First-principles data

Task: estimate the HSE06 result for the (100) monoclinic SnSi2Ge3 surface (space group C2/m) (17.2 Å film, hydrogen-capped).
Answer: calculated band-gap energy 1.11 eV

Q: What does r²SCAN give for orthorhombic TiWMo4Cr2C8 (space group Fmm2)?
A: The calculated band-gap energy is 0.00 eV.

Task: estimate the optB88-vdW result for the (11-20) rhombohedral BaSrNCl surface (space group R3m) (3.9 Å film).
Answer: calculated band-gap energy 0.94 eV

Task: estimate the HSE06 result for the (110) surface of Ti5WCo4 (space group P4/mmm) (8.5 Å film).
Answer: calculated band-gap energy 0.00 eV

Task: estimate the HSE06 result for the (11-20) rhombohedral CdZn4S2Te3 surface (space group R3m) (6.2 Å film).
Answer: calculated band-gap energy 2.64 eV

Q: What does HSE06 give for CrSb3Se6S2 (space group C2/m)?
A: The calculated band-gap energy is 0.00 eV.

Task: estimate the HSEsol result for V2Al3 (space group P4132).
Answer: calculated band-gap energy 0.00 eV

Task: estimate the LDA result for the (010) monoclinic NiV2S4 surface (space group C2/m) (4.8 Å film).
Answer: calculated band-gap energy 0.00 eV